Simulation summary

Crystal, Symmetry, Case, Theory, DOS within ~0.4 eV of E_F [states/eV per atom]
Ba3Zn2Sn2 intermetallic, C2/m, -, r²SCAN+SOC, 0.560
hafnium zirconium tantalum sulfide (Hf2ZrTaS8), Cm, "As on the S site (As(S)) (site 6 of 8), 1 in 16", HSE06+D3(BJ), 0.175